First-principles data

Task: estimate the r²SCAN ΔSCF on r²SCAN+rVV10 geometries result for a Ta atom (bonded to 5 N, and to N of the surface) of intact adsorbed Ta(NMe2)5 on clean cubic TaN(100) in a distorted geometry (surface concentration Γ = 0.65 nm⁻²) (remark: not checked against measurements; the thin slab distorts; the surface is metastable, as it has a lower form; partly dissociated, with a bond stretched by over 18%; the slab is probably too thin, so it may be 0.4 eV off; less sure for a transition metal in a compound).
Answer: core-level Ta 4f7/2 binding-energy shift (relative to Ta bonded to 5 N in gaseous Ta(NMe2)5, after adding the adsorbate-free surface's work function) -1.53 eV, initial-state part of the Ta 4f7/2 shift (relative to Ta bonded to 5 N in gaseous Ta(NMe2)5, after adding the adsorbate-free surface's work function) 1.20 eV and final-state (screening) part of the Ta 4f7/2 shift (relative to Ta bonded to 5 N in gaseous Ta(NMe2)5, after adding the adsorbate-free surface's work function) -2.73 eV